DFT results

transition-state theory on r2SCAN+rVV10 predicts that the reaction [C4H9S]* + HfCp2Me2 → Me* + [C4H9S]Hf(C5H5)2Me (HfCp2Me2 = bis(cyclopentadienyl)dimethylhafnium) at a full inhibitor layer of butanethiol (bound by BuSH → C4H9S* + ½ H2; 6.1 per nm²), less one molecule per cell, on bare W(110) (1.48 nm² cell, gas at 10 Pa) (remark: not checked against measurements; from a constrained structure, not a true saddle; the reference layer relaxed to a lower form; with estimated vibrations) has a log10 of the prefactor of the reaction from the adsorbed state in s⁻¹ (250 °C) of 10.0 and a log10 of the rate constant of the reaction from the adsorbed state in s⁻¹ (250 °C) of -34.1.
transition-state theory on r2SCAN+rVV10 gives the reaction O-[C3H9Si]* + Cu(hfac)2 → O-Cu(hfac)* + [C3H9Si]hfac (Cu(hfac)2 = bis(hexafluoroacetylacetonato)copper) at a full inhibitor layer of (dimethylamino)trimethylsilane (bound by SiMe3(NMe2) + H* → SiC3H9* + C2H7N; 0.7 per nm²) on SiOCH, modeled as methylated amorphous SiO2 with 2.8 Si-CH3 and 1.4 OH per nm² (A = 1.45 nm², P = 10 Pa) (remark: not checked against measurements; an unconfirmed saddle; crowded by its periodic images; one patch of a glass that a learned potential made; the slab may have a lower form; with estimated vibrations) a log10 of the prefactor of the reaction from the adsorbed state in s⁻¹ (250 °C) of 12.3 and a log10 of the rate constant of the reaction from the adsorbed state in s⁻¹ (250 °C) of -6.7.